Simulation summary

silicon-rich hydrogenated amorphous silicon nitride (SiN:H) with 13% H (modelled as Si52N56H16), one H2O molecule, at one cell's lowest site, centred 2.38 Å from the nearest atom of the undisturbed glass, closest contact H to N 2.06 Å | rev-vdW-DF2 on r²SCAN+rVV10 geometries (remark: not checked against measurements; the glass is a bond-switching model; for the intact gas, which may also react with the glass) | solution energy (from the free gas, negative if bound): -0.43 eV
a 3-atom Ag cluster on bare β-Si3N4(0001), lowest form found, unreacted with the surface | rev-vdW-DF2 (remark: the same calculation in r2SCAN+rVV10 missed its lab check; the surface is metastable, as it has a lower form; the flat form isn't level) | binding energy per atom against isolated adatoms (positive if bound): 0.27 eV | energy to detach one atom as an isolated adatom: 0.34 eV | energy per atom relative to the bulk metal: 0.43 eV | binding energy per atom against free atoms (positive if bound): 2.33 eV
Ti (P63/mmc, #194), vacancy-trapped carbon, vacancies in thermal equilibrium, CH4 and H2 partial pressures of 1 bar each, neglecting compound formation | RPBE on rescaled r²SCAN geometries (remark: not checked against measurements; a site further from the vacancy may bind it more) | log10 of the solubility in C atoms per host atom (100 °C): -13.4 | log10 of the solubility in C atoms per host atom (400 °C): -4.8
polar orthorhombic (Pca21) HfO2 with Gd on 3.12% of the cation sites and F on 1.56% of the anion sites, σ = 0, Hf31GdO63F SQS (one configuration), homogeneous P reversal through Pbcm, O anions traversing the metal planes | DFT (LDA) (remark: not checked against measurements) | switching barrier: 163.1 meV per formula unit | energy of the reversed state relative to the start, with the dopants left in place: -0.1 meV per formula unit | spontaneous polarization (half the charge switched along c): 66.5 μC/cm²
bare monoclinic HfO2(-111), ordered monolayer of the alcohol C8H18O (R-OH → RO* + H*, R = octyl, H* on a surface anion), 4.58 molecules per nm², 2 per cell | rev-vdW-DF2 (remark: not checked against measurements; protons moved, so the layer isn't quite the equation's product) | reaction energy per molecule (from the uncoated surface and the gas, negative if favourable): -1.94 eV | reaction energy per area (from the uncoated surface and the gas, negative if favourable): -8.9 eV/nm²
alpha-quartz SiO2 (P3221, #154), interstitial N atom, charge 0, C1 symmetry, local vibrational mode: the only one, mainly a stretch of O-N | DFT-r2SCAN (remark: its lab check passed, but had no case like this; may lie within the host's longitudinal optical band) | harmonic wavenumber: 1280 cm-1 | harmonic wavenumber (¹⁵N in place of ¹⁴N at the defect's N): 1257 cm-1 | harmonic wavenumber (¹⁸O in place of ¹⁶O at an O 1.32 Å from the defect's N): 1247 cm-1
a free-standing (-101) film of 3 cation layers cut from monoclinic (P21/c) Hf0.5Zr0.5O2, Hf and Zr in alternate planes, bare | HSE06 on r²SCAN+rVV10 geometries (remark: not checked against measurements; the film left that phase as it relaxed, and what it became depends on the search) | excess energy per surface area (mean of both faces, relative to the crystal): 1.224 J/m² | energy relative to the bulk monoclinic (P21/c) phase: 892.1 meV per cation | magnitude of the difference between its faces' vacuum levels: 0.01 eV
reaction Cu(cod)* → Cu(cyclo[CH2CH2CHCHCH2CHCHCH])* + H* on Al-terminated θ-CuAl2(001), cod: 1,5-cyclooctadiene | harmonic transition-state theory on r²SCAN+rVV10//rev-vdW-DF2 (remark: the same calculation in rev-vdW-DF2 missed its lab check on barriers; the barrier may be too low, as DFT didn't follow the whole path) | log10 of the forward rate constant in s⁻¹ (200 °C): -1.2 | log10 of the forward rate constant in s⁻¹ (300 °C): 1.5 | log10 of the forward rate constant in s⁻¹ (400 °C): 3.4 | log10 of the backward rate constant in s⁻¹ (300 °C, per site at unit coverages): 2.7
HfO2:Sn (Pca2₁, Sn on 6.25% of cation sites), relaxed lattice parameters and positions (zero stress), one Hf30Sn2O64 SQS, no configurational averaging | r²SCAN+rVV10 | volume per cation site: 33.12 Å³ | mean polar displacement of the anions from their fluorite sites: 0.281 Å
Al_In with added H near the a-Al2O3/a-In3GaZn2O8 interface, 2.3 angstroms inside the In3GaZn2O8 (amorphous) from interface 1 | DFT-r2SCAN (remark: one site in one model; not checked against measurements) | passivation reaction energy (negative if exothermic) exchanging atoms with H2 molecules (Fermi level at mid-gap of amorphous In3GaZn2O8): -2.16 eV
CH3CH2CH2 adsorbate on the Si/Ti-terminated Ti5Si3(0001) facet | RPBE//rev-vdW-DF2 (remark: the same calculation in rev-vdW-DF2 missed its lab check; its magnetic state may differ from rev-vdW-DF2's; the program warned about an electronic state) | formation energy (against CH4(g) and H2(g)): 1.56 eV
an O vacancy near the interface of amorphous SiO2 on amorphous InGaZnO4, 6.3 Å into the amorphous InGaZnO4 from interface 2, total charge +2, reaction: H in the O vacancy + H on a nearby anion → the vacancy + H2 | HISS (remark: one path at one site in one model; the end is hardly a minimum; the reactants have a lower arrangement; not checked against measurements) | reaction energy (final less initial state): 0.67 eV